La2ZrPt3Ge4 in P-4m2
functional: r2SCAN meta-GGA
per-atom electron population of the occupied La(5d) states: 2.1
occupied La 5d band centre relative to EF: -2.71 eV
per-atom electron population of the occupied La(4f) states: 0.2
occupied La 4f band centre relative to EF: -1.73 eV
per-atom electron population of the occupied Zr(4d) states: 3.0
occupied Zr 4d band centre relative to EF: -2.10 eV

Mn4Zn2CN in P-3m1
functional: r2SCAN meta-GGA
per-atom electron population of the occupied Mn(3d) states: 5.6
occupied Mn 3d band centre relative to EF: -2.95 eV
per-atom electron population of the occupied Zn(3d) states: 10
occupied Zn 3d band centre relative to EF: -7.37 eV
per-atom electron population of the occupied C(2p) states: 3.5
occupied C 2p band centre relative to EF: -4.60 eV

SrRuAl4 in Pmma
functional: r2SCAN meta-GGA
per-atom electron population of the occupied Ru(4d) states: 7.8
occupied Ru 4d band centre relative to EF: -2.42 eV
per-atom electron population of the occupied Al(3p) states: 2.2
occupied Al 3p band centre relative to EF: -2.90 eV

Ba2SnSbO6 in Fm-3m
functional: r2SCAN meta-GGA
per-atom electron population of the occupied Sb(5s) states: 1.1
occupied Sb 5s band centre relative to EF: -8.85 eV
per-atom electron population of the occupied Sb(5p) states: 1.2
occupied Sb 5p band centre relative to EF: -7.44 eV
per-atom electron population of the occupied O(2p) states: 5.1
occupied O 2p band centre relative to EF: -5.01 eV

NaLi3ZnTeO6 in C2
functional: r2SCAN meta-GGA
per-atom electron population of the occupied Zn(3d) states: 9.9
centre of gravity of the occupied Zn 3d states with respect to the top of the valence band: -4.10 eV
per-atom electron population of the occupied Te(5s) states: 0.7
centre of gravity of the occupied Te 5s states with respect to the top of the valence band: -9.04 eV
per-atom electron population of the occupied Te(5p) states: 1.3
centre of gravity of the occupied Te 5p states with respect to the top of the valence band: -5.17 eV

ZnGa2TeO6 in C2/c
functional: r2SCAN meta-GGA
per-atom electron population of the occupied Zn(3d) states: 9.9
centre of gravity of the occupied Zn 3d states with respect to the top of the valence band: -4.84 eV
per-atom electron population of the occupied Ga(4s) states: 0.5
centre of gravity of the occupied Ga 4s states with respect to the top of the valence band: -6.09 eV
per-atom electron population of the occupied Ga(4p) states: 0.8
centre of gravity of the occupied Ga 4p states with respect to the top of the valence band: -3.97 eV

AgSb2F11 in I4/mcm
functional: r2SCAN meta-GGA
per-atom electron population of the occupied Ag(4d) states: 9.9
centre of gravity of the occupied Ag 4d states with respect to the top of the valence band: -0.24 eV
per-atom electron population of the occupied Sb(5s) states: 0.6
centre of gravity of the occupied Sb 5s states with respect to the top of the valence band: -9.11 eV
per-atom electron population of the occupied Sb(5p) states: 0.8
centre of gravity of the occupied Sb 5p states with respect to the top of the valence band: -5.74 eV

Hf2Co3Si4 in Pbcn
functional: r2SCAN meta-GGA
per-atom electron population of the occupied Hf(5d) states: 3.3
occupied Hf 5d band centre relative to EF: -3.10 eV
per-atom electron population of the occupied Co(3d) states: 8.0
occupied Co 3d band centre relative to EF: -2.09 eV
per-atom electron population of the occupied Si(3p) states: 2.9
occupied Si 3p band centre relative to EF: -4.37 eV